Computed values

ScIn3O6 [R3] | DFT (PBEsol) | Hill shear modulus: 66.45 GPa | Young's modulus (Voigt–Reuss–Hill average): 176.5 GPa | elastic stiffness c11: 287.4 GPa | elastic stiffness c12: 152.1 GPa
tetragonal Cd2 Mg1 S4 Zn1 [I4̄, #82] | PET-OMat-S (machine-learned potential) | Hill shear modulus: 21.55 GPa | Young's modulus (Voigt–Reuss–Hill average): 57.38 GPa | elastic stiffness c11: 74.13 GPa | elastic stiffness c12: 48.53 GPa | elastic stiffness c13: 48.04 GPa | elastic stiffness c33: 73.74 GPa
monoclinic Hf1 In2 O7 Si1 [Cm, #8] | MACE-MPA-0+D3(BJ) (machine-learned potential) | Hill shear modulus: 40.78 GPa | Young's modulus (Voigt–Reuss–Hill average): 109.0 GPa | Γ-point frequency of the computational cell's topmost phonon branch: 988.9 1/cm | ΔH_mix relative to In₂Hf₂O₇ (C2/m) and In₂Si₂O₇ (C2/m): 5.346 meV per atom | νH: 0.337 | longitudinal wave velocity of the polycrystalline aggregate: 5.250 km/s
orthorhombic Ge1 Si1 W1 [Cmmm, #65] | PET-MAD-S 1.6 (machine-learned potential) | Hill shear modulus: 153.4 GPa | Young's modulus (Voigt–Reuss–Hill average): 362.6 GPa | νH: 0.182 | longitudinal wave velocity of the polycrystalline aggregate: 5.965 km/s | polycrystalline shear wave velocity: 3.719 km/s | θD from elastic constants: 503.8 K
orthorhombic calcium sulphite [Pnma, #62] | MACE-MPA-0 (machine-learned potential) | Hill shear modulus: 27.33 GPa | Young's modulus (Voigt–Reuss–Hill average): 71.44 GPa | Γ-point frequency of the computational cell's topmost phonon branch: 888.6 1/cm | νH: 0.307 | longitudinal wave velocity of the polycrystalline aggregate: 5.930 km/s | polycrystalline shear wave velocity: 3.128 km/s
monoclinic Al1 As5 Ga1 In3 [Cm, #8] | PET-OMAD-S+D3(BJ) (machine-learned potential) | Hill shear modulus: 27.81 GPa | Young's modulus (Voigt–Reuss–Hill average): 72.74 GPa | Γ-point frequency of the computational cell's topmost phonon branch: 348.8 1/cm | ΔH_mix relative to In₃Ga₂As₅ (Imm2) and In₃Al₂As₅ (Imm2): 0.161 meV per atom | νH: 0.308 | Vickers hardness (empirical model): 4.199 GPa
orthorhombic C2 Hf4 N3 Zr1 [Imm2, #44] | PET-OMat-S (machine-learned potential) | Hill shear modulus: 161.6 GPa | Young's modulus (Voigt–Reuss–Hill average): 396.2 GPa
tetragonal Co1 Fe1 Mn1 [I4mm, #107] | MEAM (force field) | Hill shear modulus: 56.48 GPa | Young's modulus (Voigt–Reuss–Hill average): 153.3 GPa | elastic stiffness c11: 200.0 GPa | elastic stiffness c12: 175.6 GPa | elastic stiffness c13: 157.8 GPa | elastic stiffness c33: 229.0 GPa
tetragonal Al4 Cu1 Ru1 [I422, #97] | PET-OMat-S (machine-learned potential) | Hill shear modulus: 30.23 GPa | Young's modulus (Voigt–Reuss–Hill average): 80.03 GPa | elastic stiffness c11: 113.1 GPa | elastic stiffness c12: 105.4 GPa | elastic stiffness c13: 24.70 GPa | elastic stiffness c33: 149.3 GPa
cubic ordered Hf₀.₂₅Ti₀.₇₅N [Pm3̄m, #221] | SevenNet-l3i5 (machine-learned potential) | Hill shear modulus: 135.7 GPa | Young's modulus (Voigt–Reuss–Hill average): 349.4 GPa | ΔH_mix relative to TiN (Fm3̄m) and HfN (Fm3̄m): 31.79 meV per atom | νH: 0.287 | longitudinal wave velocity of the polycrystalline aggregate: 7.695 km/s | polycrystalline shear wave velocity: 4.203 km/s
monoclinic Al3 Cu2 Ni2 [C2/m, #12] | EAM (force field) | Hill shear modulus: 24.89 GPa | Young's modulus (Voigt–Reuss–Hill average): 67.83 GPa
Cd2Hg3Se2Te3 [Imm2] | MACE-MPA-0 (machine-learned potential) | Hill shear modulus: 13.29 GPa | Young's modulus (Voigt–Reuss–Hill average): 35.45 GPa | νH: 0.334 | longitudinal wave velocity of the polycrystalline aggregate: 2.840 km/s | polycrystalline shear wave velocity: 1.419 km/s | θD from elastic constants: 145.7 K
ZrNb2 [Fmmm] | ADP (force field) (remark: doubtful: it relaxed to a cell whose proportions differ from the given one's by over 8%) | Hill shear modulus: 49.94 GPa | Young's modulus (Voigt–Reuss–Hill average): 133.8 GPa | νH: 0.339 | longitudinal wave velocity of the polycrystalline aggregate: 5.094 km/s | polycrystalline shear wave velocity: 2.513 km/s | θD from elastic constants: 312.6 K
orthorhombic ordered Ta₀.₂₅Nb₀.₇₅P [Pmm2, #25] | PET-OMat-S (machine-learned potential) | Hill shear modulus: 120.7 GPa | Young's modulus (Voigt–Reuss–Hill average): 298.8 GPa | Γ-point frequency of the computational cell's topmost phonon branch: 405.0 1/cm | νH: 0.238 | longitudinal wave velocity of the polycrystalline aggregate: 6.837 km/s | polycrystalline shear wave velocity: 4.010 km/s
KRb2Bi [F-43m] | PBE+D3 | Hill shear modulus: 5.83 GPa | Young's modulus (Voigt–Reuss–Hill average): 14.73 GPa | Γ-point frequency of the computational cell's topmost phonon branch: 92.68 1/cm | νH: 0.264
Al3GaSb4 [P-43m] | PET-OMAD-S (machine-learned potential) | Hill shear modulus: 28.59 GPa | Young's modulus (Voigt–Reuss–Hill average): 71.34 GPa | ΔH_mix relative to GaSb (F4̄3m) and AlSb (F4̄3m): 2.940 meV per atom | νH: 0.248 | Vickers hardness (empirical model): 4.317 GPa | longitudinal wave velocity of the polycrystalline aggregate: 4.321 km/s